First-principles data

[B2GP-PLYP-D3(BJ)//ωB97X-D3(BJ)] the gas-phase dissociation Mo(O)EtCl → MoOCl + C2H5 (remark: not checked against measurements; a ground state's spin is unsure): bond dissociation energy at 0 K = 2.73 eV
[RPBE//r²SCAN+rVV10] clean (100)-oriented TiN surface, hydridodimethylaluminium adsorbed, simulation cell cross-section 1.16 nm² (remark: not checked against measurements): molecular adsorption energy (negative if bound) = -1.17 eV
[transition-state theory on HSE06-D3(BJ)//r²SCAN+rVV10] methylated amorphous SiO2 (a model of SiOCH), with 2.8 Si-CH3 and 1.4 OH per nm², reaction O-H* + Ru(dmpd)2 → O-Ru(dmpd)* + Hdmpd (Ru(dmpd)2 = bis(2,4-dimethylpentadienyl)ruthenium) at a full inhibitor layer of bis(dimethylamino)dimethylsilane (bound by SiMe2(NMe2)2 + H* → SiC4H12N* + C2H7N; 0.7 per nm²), 1.45 nm² cell, gas at 10 Pa (remark: not checked against measurements; a higher saddle may lie on the way; from a constrained structure, not a true saddle; one patch of a glass that a learned potential made; the slab may have a lower form; the true top may be higher; with estimated vibrations): log10 of the net rate per site in s⁻¹, ignoring competing reactions (150 °C) = -27.5, log10 of the net rate per site in s⁻¹, ignoring competing reactions (250 °C) = -22.4, log10 of the net rate per site in s⁻¹, ignoring competing reactions (350 °C) = -18.9
[transition-state theory on r²SCAN+rVV10] bare (111) face of copper, MoCl5 adsorbed on a full inhibitor layer of butylphosphonic acid (bound by BuPO3H2 → PC4H10O3* + ½ H2; 5.4 per nm²), less one molecule per cell,, simulation cell cross-section 1.48 nm² (remark: not checked against measurements; each molecule is taken to wait as the bound ion; the adsorbed precursor is ionized, so this holds only at about one per cell; the reference layer relaxed to a lower form; with estimated vibrations): Arrhenius activation energy of molecular desorption (400 °C) = 1.28 eV, log10 of the prefactor of molecular desorption in s⁻¹ (400 °C) = 16.8, log10 of the rate constant of molecular desorption in s⁻¹ (250 °C) = 4.5, log10 of the rate constant of molecular desorption in s⁻¹ (400 °C) = 7.2, log10 of the rate constant of molecular desorption in s⁻¹ (550 °C) = 9.0
[r²SCAN+rVV10] pseudomorphic Cu on bare cubic TaN(100), 1 monolayer (remark: depends on the slab's thickness, as the crystal is unstable; includes a change of the substrate itself; a soft, vacancy-free slab, unlike the real crystal; the slab's layers can slide, which moves energies by 0.2 eV): work function = 4.69 eV, shortest distance from the first layer to substrate N = 2.22 Å, Bader charge per atom of the first layer = -0.12 e, magnitude of the top layer's Hirshfeld spin moment per atom = 0.00 μB, top layer's d-band centre relative to the Fermi level = -2.29 eV
[r²SCAN-D4//ωB97X-D3(BJ)] abstraction reaction SiH2Cl2 + SiH3 → SiH2Cl + SiH3Cl in the gas phase (remark: the same calculation in ωB97M-V missed its lab check on activation energies): activation enthalpy at 298 K (from separated reactants, doublet path) = 60.3 kJ/mol
[LDA] Mg-doped polar orthorhombic HfO2 (Pca2₁) with Mg on 6.25% of cation sites and charge-compensating vacancies on 3.12% of O sites, (001)-oriented film, ε = +2% (biaxial), one Hf30Mg2O62 special quasirandom structure, monodomain, x1 along the long cell axis, x3 along P referenced to fluorite (remark: not checked against measurements): elastic constant C44 = 77 GPa, elastic constant C55 = 75 GPa, elastic constant C66 = 99 GPa
[r²SCAN-D4//ωB97X-D3(BJ)] gas-phase dissociative electron attachment e⁻ + SiMe2(NMe2)2 → SiMe2(NMe2) + NMe2⁻ (remark: not checked against measurements): thermochemical threshold energy at 0 K = 3.32 eV
[RPBE-D3(0) on r²SCAN+rVV10 geometries] single S atom on freestanding graphene with a pore formed by removing one C₆ ring and replacing the 6 edge atoms with O (remark: r2SCAN+rVV10 missed the one such barrier measured; assumes that the spin changes freely; partly strain, at r2SCAN+rVV10's lattice constant): barrier to pass through the sheet from where it lands = 1.95 eV
[PBE0-D3(BJ)] gaseous Nb(NtBu)H(NEt2)2: shortest Nb-N distance (centre to ligand) = 1.752 Å, longest Nb-N distance (centre to ligand) = 1.987 Å, Nb-H distance (centre to ligand) = 1.801 Å, intrinsic atomic orbital charge on the central Nb = 1.19 e, Bader charge on the central Nb = 2.26 e
[ωB97M-V//ωB97X-D3(BJ)] the gas-phase dissociative electron attachment e⁻ + AlH3(SMe2) → AlH2(SMe2)⁻ + H (remark: not checked against measurements): thermochemical threshold energy at 0 K = 3.05 eV
[rev-vdW-DF2//r²SCAN+rVV10] Ru(0001)-(2×2)-O surface (0.25 ML, hcp sites), reaction NH3 → NH2* + H* (dissociative adsorption), periodic surface cell, 1.01 nm² (remark: r2SCAN+rVV10 missed its lab check on barriers): activation barrier (from the adsorbed state) = 1.50 eV, transition-state energy (relative to the separated reactants) = 0.00 eV, reverse barrier = 0.32 eV
[r²SCAN] InGaZnO4 in the amorphous state, Zn atom (bonded to 4 O; 2.95 Å from the defect) at interstitial H (charge -1; as a hydroxyl; nearest metals Zn at 2.4 Å, Zn at 2.5 Å, In at 2.6 Å, Zn at 3.0 Å and Ga at 3.4 Å) (remark: not checked against measurements; a learned potential made the glass; metals trap two of the electrons, and in HSE06 such forms are almost never as stable as charge +1; without the cell's charged background, about 0.2 eV higher per unit of positive charge; with the core hole its sign may differ): initial-state Zn 1s binding-energy shift (relative to its element's mean in the defect-free film) = -0.54 eV, initial-state Zn 1s binding-energy shift (relative to the same atom without the defect) = -0.61 eV
[scalar-relativistic LDA] an isolated pair of neutral Ru and Au atoms, lowest electronic state found, relative to the separate atoms (remark: not checked against measurements): interaction energy (0.9 Å apart) = 424.0 eV, interaction energy (1 Å apart) = 257.7 eV, interaction energy (1.1 Å apart) = 159.4 eV, interaction energy (1.2 Å apart) = 99.83 eV, interaction energy (1.3 Å apart) = 62.74 eV, interaction energy (1.4 Å apart) = 38.91 eV
[one-shot HSE06 on r²SCAN+rVV10 orbitals and geometries] freestanding (101)-oriented HfO2 thin film 8 cation layers thick, cut from the ferroelectric orthorhombic Pca2_1 phase, polarization along c, 1 OH⁻ adsorbed on the positive surface and 1 H⁺ on the negative surface per 36 Å² cell (remark: not checked against measurements): surface energy (mean of both faces, relative to the crystal and free H2O at 0 K) = 1.3 J/m², energy relative to the bulk monoclinic (P21/c) phase and free H2O at 0 K = 427.3 meV per cation, energy of the crystal that it was cut from relative to the bulk monoclinic (P21/c) phase = 71.9 meV per cation, energy change from the bare film (per pair of charges put on the faces, taking up H2O, negative if favorable) = -3.087 eV
[r²SCAN] (O2)_i in a-GaZnO (Ga:Zn = 1:2), void-adjacent site where it sits as triplet O2 in charge state 0, one O not bonded to any metal, the other bonded to Zn at 2.48 Å (remark: a learned potential made the glass; not checked against measurements, and a related check on crystals missed; one site in one model; includes a lasting rearrangement of the glass): effective correlation energy U = -0.03 eV
[ωB97M-V//PBE0-D3(BJ)] gas-phase reaction HfCp2Me2 → HfCp2Me + Me (remark: not checked against measurements): bond dissociation enthalpy at 298 K = 288.9 kJ/mol, Gibbs energy of reaction at 298 K and 1 bar = 235 kJ/mol, Gibbs energy of reaction at 500 K and 1 bar = 200 kJ/mol, Gibbs energy of reaction at 700 K and 1 bar = 166 kJ/mol
[HSE06] wurtzite Al0.75Sc0.25N with 4.17% Mg and 4.17% Si on the cation sublattice, fully relaxed Al32Sc12Si2Mg2N48 supercell, one special quasi-random structure (remark: the same calculation in r2SCAN+rVV10 missed its lab check): electromechanical coupling kt² = 16.6 %
[DD-PBE0 on HSE06 geometries] cubic In2O3, Si-on-In substitution adjacent to a N-on-O substitution, charge +1, spin 1/2, on the In site with 6 O at a mean 2.19 Å, about C1 symmetry, nucleus: O with 1 Si at 1.68 Å and 2 In at 2.47 to 2.48 Å, 2.74 Å from the atom with the most spin (remark: this charge is never the stable one): isotropic ¹⁷O hyperfine coupling a = -8.79 MHz, axial ¹⁷O hyperfine coupling b (A∥ = a + 2b) = -6.81 MHz, quadrupole coupling eQVzz/h of ¹⁷O = -4.65 MHz, net spin on the atom (in its Voronoi cell) = 0.037 electrons
[ωB97M-V//ωB97X-D3(BJ)] gaseous Pd(PF3)2, name: bis(trifluorophosphine)palladium: Pd 4d share of the orbital emptied by vertical ionization = 64 %, P 3p share of the orbital emptied by vertical ionization = 11 %, P 3s share of the orbital emptied by vertical ionization = 8 %, Pd 5s share of the orbital emptied by vertical ionization = 8 %, F 2p share of the orbital emptied by vertical ionization = 4 %, root-mean-square radius of the orbital emptied by vertical ionization = 1.4 Å
[transition-state theory on ωB97M-V//PBE0-D3(BJ)] gas-phase reaction Ru(hfac)3 + H2O → Ru(OH)(hfac)2 + Hhfac, hfac: hexafluoroacetylacetonato (remark: not checked against measurements; the saddle lies below the separated products; a lower saddle may have been missed; the barrier from the reactants' complex may be much higher): log10 of the rate per molecule in s⁻¹ under 100 Pa of the co-reactant (200 °C) = -8.3, log10 of the rate per molecule in s⁻¹ under 100 Pa of the co-reactant (300 °C) = -6.4, log10 of the rate per molecule in s⁻¹ under 100 Pa of the co-reactant (400 °C) = -5.1
[LAK on r²SCAN geometries] InGaZnO4 (space group R3m) with 6.25% W substitution on the In sublattice (7.7×10²⁰ cm⁻³), crystal with Ga and Zn in separate layers, periodic array of neutral dopants, at the undoped r2SCAN lattice, site symmetry 3m, no spin-orbit coupling (remark: not checked against measurements; its carriers are neither clearly free nor bound): mean energy of the majority-spin W d level in the conduction band (above the valence band edge) = 2.49 eV, bottom of the majority-spin W d level in the conduction band (above the valence band edge) = 2.27 eV, top of the majority-spin W d level in the conduction band (above the valence band edge) = 2.59 eV, filling of the majority-spin W d level in the conduction band = 85 %, share on W of the majority-spin W d level in the conduction band = 72 %
[r²SCAN] SiO2 on Si0.75Ge0.25(110) strained to the silicon lattice, Si dangling bond (backed by three Si, a centre of the Pb family) near the interface, 0.7 Å into the Si0.75Ge0.25 from interface 2, total charge 0, reaction: Si• + H2 → Si-H + H (remark: one path at one site in one model; the released atom ends up bonded, not free; the same calculation in HSE06 missed its lab check): forward barrier = 1.01 eV, reverse barrier = 0.61 eV, reaction energy (final less initial state) = 0.40 eV
[PBE0-D3(BJ)] gas-phase reaction BiH2Br → BiH + HBr (remark: not checked against measurements; spin-orbit coupling is treated only roughly): reaction enthalpy at 298 K = 98.4 kJ/mol, reaction entropy at 298 K and 1 bar = 114 J/(mol K)
[PBEsol on HSE06 geometries] amorphous SiO2 capped with amorphous Al2O3, model's only Al atom bonded to six O in the amorphous Al2O3 in a stack (remark: atoms' shifts narrowly missed their lab check; one small model of the interface; the frozen core made Al's shifts 12% off in test molecules): initial-state Al 2p binding-energy shift (relative to the mean line inside the amorphous Al2O3) = 0.44 eV
[r²SCAN+rVV10] pseudomorphic Pd on bare ZrN(100): biaxial misfit strain (positive if stretched) (against its own fcc (100)) = 17.7 %, biaxial misfit strain (positive if stretched) (against bcc (100) at the same volume per atom) = 4.8 %
[rev-vdW-DF2//r²SCAN+rVV10] fluorinated m-ZrO2(001), with 7.5 bridging F per nm², after adsorbing 7.5 HF per nm², removal of one surface atom as H2O(g), 1.07 nm^2 surface supercell (remark: not checked against measurements; a rebuilt layer, which a real surface needn't reach; an upper bound): removal energy (at the easiest site found, with any ligands taken from the surface) = 0.95 eV
[HSE06 on r²SCAN+rVV10 geometries] wurtzite GaN with 25% Mg and 25% Ti on the cation sublattice, stress-free, single Ga24Mg12Ti12N48 special quasirandom structure, lowest-barrier path found without constraints for polarization reversal in 48 formula units (remark: not checked against measurements): switching barrier = 75.6 meV per formula unit
[r²SCAN-D4//ωB97X-D3(BJ)] the gas-phase dissociative electron attachment e⁻ + SnHMe → SnMe + H⁻ (remark: not checked against measurements): thermochemical threshold energy at 0 K = 1.85 eV
[r²SCAN] amorphous In-Ga-Zn oxide (In:Ga:Zn = 4:1:1), O atom (bonded to 1 In, 1 Ga and 1 Zn at 1.83 to 2.10 Å), defect-free, quenched sample 3 (remark: such values missed their lab check; a learned potential made the glass): quadrupole coupling C_Q of ¹⁷O = 4.77 MHz, field-gradient asymmetry η = 0.87
[r²SCAN+rVV10 on r²SCAN geometries] (10-10) face of AlN with no adsorbed species, recoil ejection of N from the surface, kick 25° from the outward normal at a random open azimuth to the N atom, which has 3 N-Al bonds to the surface and is outermost, 0.93 nm² cell at 0 K (remark: not checked against measurements): frozen-atom removal energy (to take neutral N far away with every atom frozen) = 9.05 eV
[PBEsol ΔSCF on r²SCAN+rVV10 geometries] β-Si3N4(0001) with 6.0 NH2 and 6.0 NH per nm², F atom (bonded to Si of the surface; accepting an H bond from N) of reacted F2 (split into FH2N (with NH2 from the slab, with no bond to the surface) and F (on Si)), coverage 0.67 per nm² (remark: not checked against measurements; other products may be lower): core-level F 1s binding-energy shift (relative to F bonded to F in gaseous F2) = -6.98 eV